According to r2SCAN+rVV10 and r2SCAN, W3MoSe4S4 (P-6m2) has an elastic constant C<sub>11</sub> of 225 GPa, an elastic constant C<sub>12</sub> of 51.0 GPa, an elastic constant C<sub>13</sub> of 10.5 GPa, an elastic constant C<sub>33</sub> of 48.7 GPa and an elastic constant C<sub>44</sub> of 16.0 GPa. At the r2SCAN+rVV10 and r2SCAN level, MgSrBaAs<sub>2</sub> (Cmc2<sub>1</sub>, #36) shows an elastic constant C<sub>44</sub> of 20.6 GPa, an elastic constant C<sub>55</sub> of 32.6 GPa and an elastic constant C<sub>66</sub> of 26.4 GPa. According to r²SCAN, B2AsP (I-42d) has an elastic constant C<sub>11</sub> of 325 GPa, an elastic constant C<sub>12</sub> of 70.2 GPa, an elastic constant C<sub>13</sub> of 71.6 GPa, an elastic constant C<sub>33</sub> of 324 GPa, an elastic constant C<sub>44</sub> of 177 GPa and an elastic constant C<sub>66</sub> of 176 GPa. At the r2SCAN+rVV10 and r2SCAN level, AgC4N3 (Ima2) shows an elastic constant C<sub>11</sub> of 56.0 GPa, an elastic constant C<sub>12</sub> of 22.2 GPa, an elastic constant C<sub>13</sub> of 51.3 GPa, an elastic constant C<sub>22</sub> of 21.4 GPa, an elastic constant C<sub>23</sub> of 23.8 GPa and an elastic constant C<sub>33</sub> of 65.2 GPa. At the r2SCAN+rVV10 and r2SCAN level, Mg3Se2S (Cc) shows an elastic constant C<sub>11</sub> of 84.9 GPa, an elastic constant C<sub>12</sub> of 41.8 GPa, an elastic constant C<sub>13</sub> of 35.7 GPa, an elastic constant C<sub>22</sub> of 84.8 GPa, an elastic constant C<sub>23</sub> of 35.9 GPa and an elastic constant C<sub>33</sub> of 90.5 GPa. According to r2SCAN and HSE06, V<sub>5</sub>TlS<sub>8</sub> (Cm, #8) has an elastic constant C<sub>46</sub> of 12.0 GPa. According to r2SCAN+U and HSE06, SnCr<sub>2</sub>SrO<sub>6</sub> (R3, #146) has an elastic constant C<sub>11</sub> of 319 GPa, an elastic constant C<sub>12</sub> of 136 GPa, an elastic constant C<sub>13</sub> of 103 GPa, an elastic constant C<sub>33</sub> of 237 GPa, an elastic constant C<sub>44</sub> of 91.2 GPa and an elastic constant C<sub>14</sub> of -2.5 GPa. According to r²SCAN, WLaBO<sub>6</sub> (P2<sub>1</sub>, #4) has an elastic constant C<sub>11</sub> of 179 GPa, an elastic constant C<sub>12</sub> of 87.4 GPa, an elastic constant C<sub>13</sub> of 87.9 GPa, an elastic constant C<sub>22</sub> of 163 GPa, an elastic constant C<sub>23</sub> of 78.9 GPa and an elastic constant C<sub>33</sub> of 173 GPa. At the r2SCAN+rVV10 and r2SCAN level, Zn3BeTe4 (P-43m) shows an elastic constant C<sub>11</sub> of 79.5 GPa, an elastic constant C<sub>12</sub> of 41.8 GPa and an elastic constant C<sub>44</sub> of 37.3 GPa. According to r2SCAN and HSE06, GaMnCuS<sub>3</sub> (Cm, #8) has an elastic constant C<sub>44</sub> of 35.6 GPa, an elastic constant C<sub>55</sub> of 30.4 GPa, an elastic constant C<sub>66</sub> of 19.4 GPa, an elastic constant C<sub>15</sub> of -3.6 GPa, an elastic constant C<sub>25</sub> of -8.7 GPa and an elastic constant C<sub>35</sub> of 12.1 GPa. At the r²SCAN level, VTaBaO<sub>6</sub> (P3, #143) shows an elastic constant C<sub>11</sub> of 201 GPa, an elastic constant C<sub>12</sub> of 98.5 GPa, an elastic constant C<sub>13</sub> of 50.3 GPa, an elastic constant C<sub>33</sub> of 99.2 GPa, an elastic constant C<sub>44</sub> of 32.7 GPa and an elastic constant C<sub>14</sub> of -4.8 GPa. At the r²SCAN level, In<sub>2</sub>Li<sub>2</sub>GeS<sub>6</sub> (Cc, #9) shows an elastic constant C<sub>44</sub> of 16.5 GPa, an elastic constant C<sub>55</sub> of 20.1 GPa, an elastic constant C<sub>66</sub> of 19.2 GPa, an elastic constant C<sub>15</sub> of -4.9 GPa, an elastic constant C<sub>25</sub> of -1.4 GPa and an elastic constant C<sub>35</sub> of -3.6 GPa. At the r²SCAN level, ZrHfSi<sub>2</sub>O<sub>8</sub> (I-4m2, #119) shows an elastic constant C<sub>11</sub> of 434 GPa, an elastic constant C<sub>12</sub> of 68.2 GPa, an elastic constant C<sub>13</sub> of 155 GPa, an elastic constant C<sub>33</sub> of 491 GPa, an elastic constant C<sub>44</sub> of 113 GPa and an elastic constant C<sub>66</sub> of 51.2 GPa. According to r2SCAN+rVV10 and r2SCAN, NaSnN (P63mc) has an elastic constant C<sub>11</sub> of 172 GPa, an elastic constant C<sub>12</sub> of 41.3 GPa, an elastic constant C<sub>13</sub> of 16.4 GPa, an elastic constant C<sub>33</sub> of 96.6 GPa and an elastic constant C<sub>44</sub> of 18.8 GPa. According to r²SCAN, Ag<sub>2</sub>SrGeS<sub>4</sub> (I222, #23) has an elastic constant C<sub>11</sub> of 110 GPa, an elastic constant C<sub>12</sub> of 46.0 GPa, an elastic constant C<sub>13</sub> of 38.0 GPa, an elastic constant C<sub>22</sub> of 57.6 GPa, an elastic constant C<sub>23</sub> of 32.2 GPa and an elastic constant C<sub>33</sub> of 58.3 GPa. According to r2SCAN+rVV10 and r2SCAN, MgGaAlSe4 (I-4) has an elastic constant C<sub>11</sub> of 57.1 GPa, an elastic constant C<sub>12</sub> of 25.4 GPa, an elastic constant C<sub>13</sub> of 35.1 GPa, an elastic constant C<sub>33</sub> of 57.6 GPa, an elastic constant C<sub>44</sub> of 33.1 GPa and an elastic constant C<sub>66</sub> of 26.5 GPa. According to r²SCAN, MgCu<sub>2</sub>SiSeS<sub>3</sub> (Cm, #8) has an elastic constant C<sub>11</sub> of 129 GPa, an elastic constant C<sub>12</sub> of 46.9 GPa, an elastic constant C<sub>13</sub> of 60.9 GPa, an elastic constant C<sub>22</sub> of 128 GPa, an elastic constant C<sub>23</sub> of 65.2 GPa and an elastic constant C<sub>33</sub> of 95.9 GPa. According to r²SCAN, Au<sub>2</sub>CaF<sub>8</sub> (I422, #97) has an elastic constant C<sub>11</sub> of 51.4 GPa, an elastic constant C<sub>12</sub> of 31.4 GPa, an elastic constant C<sub>13</sub> of 30.2 GPa, an elastic constant C<sub>33</sub> of 73.5 GPa, an elastic constant C<sub>44</sub> of 22.4 GPa and an elastic constant C<sub>66</sub> of 23.0 GPa. According to r²SCAN, alpha-quartz-type beryllium fluoride has an elastic constant C<sub>11</sub> of 49.6 GPa, an elastic constant C<sub>12</sub> of 9.9 GPa, an elastic constant C<sub>13</sub> of 8.1 GPa, an elastic constant C<sub>33</sub> of 66.7 GPa, an elastic constant C<sub>44</sub> of 34.4 GPa and an elastic constant C<sub>14</sub> of -8.7 GPa. According to r2SCAN and HSE06, Sr4BiO7 (P21) has an elastic constant C<sub>46</sub> of 8.5 GPa. At the r²SCAN level, WCa<sub>2</sub>SrO<sub>6</sub> (R3, #146) shows an elastic constant C<sub>15</sub> of 14.2 GPa. At the r²SCAN level, Bi(SeO3)Cl (P212121) shows an elastic constant C<sub>11</sub> of 22.7 GPa, an elastic constant C<sub>12</sub> of 11.8 GPa, an elastic constant C<sub>13</sub> of 20.0 GPa, an elastic constant C<sub>22</sub> of 67.8 GPa, an elastic constant C<sub>23</sub> of 17.2 GPa and an elastic constant C<sub>33</sub> of 49.6 GPa. According to r2SCAN+rVV10 and r2SCAN, Ga<sub>2</sub>MgTe<sub>4</sub> (I-42m, #121) has an elastic constant C<sub>11</sub> of 53.0 GPa, an elastic constant C<sub>12</sub> of 38.4 GPa, an elastic constant C<sub>13</sub> of 22.3 GPa, an elastic constant C<sub>33</sub> of 42.4 GPa, an elastic constant C<sub>44</sub> of 18.8 GPa and an elastic constant C<sub>66</sub> of 34.1 GPa. According to r²SCAN, wurtzite-derived beryllium silicon nitride has an elastic constant C<sub>11</sub> of 528 GPa, an elastic constant C<sub>12</sub> of 125 GPa, an elastic constant C<sub>13</sub> of 79.6 GPa, an elastic constant C<sub>22</sub> of 490 GPa, an elastic constant C<sub>23</sub> of 78.7 GPa and an elastic constant C<sub>33</sub> of 543 GPa. At the r2SCAN+U and HSE06 level, ZnCo3F8 (C222) shows an elastic constant C<sub>44</sub> of 16.0 GPa, an elastic constant C<sub>55</sub> of 27.1 GPa and an elastic constant C<sub>66</sub> of 24.2 GPa. At the r2SCAN+U and HSE06 level, IrNi<sub>2</sub>ZnO<sub>6</sub> (R3, #146) shows an elastic constant C<sub>15</sub> of -12.4 GPa. According to r²SCAN, YCuSeS (P3m1) has an elastic constant C<sub>11</sub> of 132 GPa, an elastic constant C<sub>12</sub> of 50.0 GPa, an elastic constant C<sub>13</sub> of 45.5 GPa, an elastic constant C<sub>33</sub> of 123 GPa, an elastic constant C<sub>44</sub> of 24.4 GPa and an elastic constant C<sub>14</sub> of 8.4 GPa. At the r²SCAN level, γ-calcium metaphosphate shows an elastic constant C<sub>11</sub> of 108 GPa, an elastic constant C<sub>12</sub> of 50.1 GPa, an elastic constant C<sub>13</sub> of 45.2 GPa, an elastic constant C<sub>22</sub> of 136 GPa, an elastic constant C<sub>23</sub> of 47.6 GPa and an elastic constant C<sub>33</sub> of 84.5 GPa. At the r2SCAN+rVV10 and r2SCAN level, Ag<sub>2</sub>BaSiSe<sub>2</sub>S<sub>2</sub> (C2, #5) shows an elastic constant C<sub>44</sub> of 22.8 GPa, an elastic constant C<sub>55</sub> of 13.2 GPa, an elastic constant C<sub>66</sub> of 22.4 GPa, an elastic constant C<sub>15</sub> of 1.4 GPa, an elastic constant C<sub>25</sub> of -5.4 GPa and an elastic constant C<sub>35</sub> of -1.7 GPa. According to r²SCAN, CsNdP4O12 (P21) has an elastic constant C<sub>46</sub> of 4.2 GPa. At the r²SCAN level, Sm3CuSnS7 (P63) shows an elastic constant C<sub>11</sub> of 114 GPa, an elastic constant C<sub>12</sub> of 38.0 GPa, an elastic constant C<sub>13</sub> of 50.2 GPa, an elastic constant C<sub>33</sub> of 63.0 GPa and an elastic constant C<sub>44</sub> of 33.1 GPa. According to r²SCAN, Hg<sub>3</sub>AsS<sub>4</sub>Br (P6<sub>3</sub>mc, #186) has an elastic constant C<sub>11</sub> of 72.1 GPa, an elastic constant C<sub>12</sub> of 29.5 GPa, an elastic constant C<sub>13</sub> of 15.1 GPa, an elastic constant C<sub>33</sub> of 21.9 GPa and an elastic constant C<sub>44</sub> of 9.4 GPa.